DFT results

Crystal	Symmetry	Functional	Mean distance from the B site to its 6 nearest neighbours [Å]
ScBN2	P2/m, #10	r²SCAN	1.950